Calculations on GePbCSn [R3m] with PW91+SOC (remark: doubtful: it includes the strain energy of another functional's geometry) yield a formation energy from the elements of 0.83 eV/atom. Calculations on Zn₄SSe₂Te (11-20) [P3m1, No. 156] (8.0 Å thick layer) with PBEsol yield an ionization potential (IP) of 5.58 eV. Calculations on the (110) surface of B2 PdCu [Pm-3m] (12.8 Å film) with LDA (remark: doubtful: it includes the strain energy of another functional's geometry) yield an E_surf of 1.90 J/m². Calculations on a (11-20)-oriented film of MgZnSe₂ (around 10 angstroms thick, outermost selenium swapped out for tellurium) with PBEsol yield an average nearest-neighbor distance of 2.494 angstrom, a distance between the outermost atomic planes of 9.315 angstrom and a d_NN between a substituted site and the rest of the film of 2.552 angstrom. With SevenNet-0 (machine-learned potential), we obtain for Co₂AsSb [Cm, No. 8] a Hill-averaged shear modulus G_H of 39.64 GPa and a Hill-averaged Young's modulus of 108.3 GPa. With r²SCAN+rVV10, we obtain for GeSb₂STe₃ [R3m, No. 160] a cell length a of 4.152 angstrom and a cell parameter along the c axis of 41.00 angstrom. Calculations on CuSn₄ (110) [Ccce, No. 68] (5.5 Å thick layer) with PET-OMat-S (machine-learned potential) yield an E_surf of 0.35 J/m². Calculations on Si at the In position (SiIn) (site 1 of 2) in γ-indium monoselenide (1 out of 14) with PBE+D3(BJ) yield a cell length a of 4.032 angstrom, a cell parameter along the c axis of 24.78 angstrom, an average nearest-neighbor distance at the 4-coordinate dopant site of 2.439 angstrom and a per-atom volume change ΔV/V_0 of -0.722 %.